First-principles data

compound, space group, case, functional, remark, change in the rigid work of separation per Cr atom (from the pure crystal's) [eV], "peak traction (in rigid separation, estimated at r2SCAN's peak opening) [GPa]", "relative change in the peak traction (from the pure crystal's, estimated at r2SCAN's peak opening) [%]"
cobalt disilicide, No. 225, "decohesion at a (111) layer of chromium atoms substituting for cobalt, CaF2-type structure, Cr areal density 2.05 nm⁻² or 1 per 4 in-plane primitive cells, neutral supercell, cut between layers spaced 1.53 Å, Si outermost on both faces", RPBE on rescaled r²SCAN geometries, not checked against measurements, -0.31, 24.6, -2.3